{"formula": "MnYRbTe3", "sg": "Cmcm, orthorhombic", "xc": "r²SCAN linear response, Monte Carlo", "Néel temperature by linear response [K]": 93}
{"formula": "V2MgTe2Se", "sg": "Ama2, orthorhombic", "xc": "r²SCAN linear response, Monte Carlo", "Néel temperature by linear response [K]": 303}
{"formula": "Fe2SrS4", "sg": "I422, tetragonal", "xc": "r²SCAN linear response, Monte Carlo", "Néel temperature by linear response [K]": 593}
{"formula": "VMgICl3", "sg": "P2/m, monoclinic", "xc": "r²SCAN linear response, Monte Carlo", "Néel temperature by linear response [K]": 256}
{"formula": "RuLiO3", "sg": "R3c, rhombohedral", "xc": "r²SCAN linear response, Monte Carlo", "Néel temperature by linear response [K]": 407}
{"formula": "Fe4BiAc3O12", "sg": "Pm, monoclinic", "xc": "r²SCAN linear response, Monte Carlo", "Néel temperature by linear response [K]": 684}
{"formula": "MnGeN2", "sg": "I-42d", "case": "transition: Néel", "xc": "PBE+U linear response, Monte Carlo", "Néel temperature by linear response [K]": 422, "lab value": "MnGeN2 (Pna21): Néel temperature 175 °C (approximate)"}
{"formula": "Fe2CaS4", "sg": "P4/nbm, tetragonal", "xc": "r²SCAN linear response, Monte Carlo", "Néel temperature by linear response [K]": 651}